Calculated properties

The (001) surface plane of Zr6Ru5Pd (#71) (20.7 Å film) was studied in r²SCAN+rVV10, where its mean density of states in a window of roughly ±0.2 eV centred on E_F equals 0.634 states/eV per atom. Within vdW-DF2, a thin (101)-oriented layer of Ti3Ir2Pt (about 11 Å thick ({301} on the underlying tetragonal axes), with Rh for the outermost Ir) is found to have a mean density of states in a window of roughly ±0.2 eV centred on E_F of 1.022 states/eV per atom. The (001) surface plane of NbPtAu (#63) (6.9 Å film) was studied in MS1, where its mean density of states in a window of roughly ±0.2 eV centred on E_F equals 1.189 states/eV per atom. Within OFR2, the (110) surface plane of Ti3GaC (#12) (11.8 Å film) is found to have a mean density of states in a window of roughly ±0.2 eV centred on E_F of 0.769 states/eV per atom. The (100) surface plane of V5Si (#65) (8.1 Å film) was studied in MVS, where its mean density of states in a window of roughly ±0.2 eV centred on E_F equals 0.835 states/eV per atom. The (100) surface plane of PdTi2Ge2 (#127) (12.8 Å film) was studied in DFT (PBEsol), where its mean density of states in a window of roughly ±0.2 eV centred on E_F equals 0.879 states/eV per atom. A freestanding sheet of GeSeTe (#25) (1 layer) was studied in r²SCAN+rVV10 (remark: doubtful), where its mean density of states in a window of roughly ±0.2 eV centred on E_F equals 0.239 states/eV per atom. GaAlNAs (Pmn21) was studied in DFT (PBEsol), where its mean density of states in a window of roughly ±0.2 eV centred on E_F equals 0.078 states/eV per atom, its modulus of rigidity (Hill average) equals 59.39 GPa, its Young's modulus (Voigt–Reuss–Hill average) equals 150.7 GPa, its Poisson's ratio (Hill) equals 0.269, its empirically estimated Vickers hardness equals 8.968 GPa and its aggregate compressional wave velocity V_P equals 6.141 km s⁻¹. The (010) surface plane of La6PAs5 (#12) (19.4 Å film) was studied in r2SCAN meta-GGA, where its mean density of states in a window of roughly ±0.2 eV centred on E_F equals 0.148 states/eV per atom. Within DFT (PBEsol), the (0001) surface plane of Co4Ni3 (#176) (4.0 Å film) is found to have a mean density of states in a window of roughly ±0.2 eV centred on E_F of 1.139 states/eV per atom, a spin polarization around the Fermi energy of -75.35 % and a largest local spin magnetic moment μ_spin of 1.825 μB. Within r²SCAN+SOC, the (001) surface of BaIn3Bi2 (C2/m) (7.9 Å film) (remark: doubtful) is found to have a mean density of states in a window of roughly ±0.2 eV centred on E_F of 0.406 states/eV per atom. The (001) surface plane of MgNi4As2 (#136) (5.5 Å film) was studied in DFT (PBEsol), where its mean density of states in a window of roughly ±0.2 eV centred on E_F equals 0.824 states/eV per atom. The (100) surface plane of ordered Ga0.5Al0.5As (#44) (9.3 Å film) was studied in DFT-LDA (remark: doubtful), where its mean density of states in a window of roughly ±0.2 eV centred on E_F equals 0.178 states/eV per atom. The (100) surface plane of TiAl6 (#12) (4.7 Å film) was studied in TM (remark: doubtful), where its mean density of states in a window of roughly ±0.2 eV centred on E_F equals 0.613 states/eV per atom. Within HSE06 hybrid DFT, a thin (100)-oriented layer of ZrAuCu (about 8 Å thick, with Ag for the outermost Au) is found to have a mean density of states in a window of roughly ±0.2 eV centred on E_F of 0.403 states/eV per atom. Within HSE06 hybrid DFT, Sc4IrCo2 (#166) is found to have a mean density of states in a window of roughly ±0.2 eV centred on E_F of 0.557 states/eV per atom.